Co impurity in a Σ3 [1-10](112) symmetric tilt boundary of FCC Rh, 1.41 solute atoms per nm²; PBEsol (remark: the same calculation in r2SCAN missed its lab check); ΔE_seg of the lowest-energy segregation site vs. the most stable bulk Rh site (negative = favourable): -0.16 eV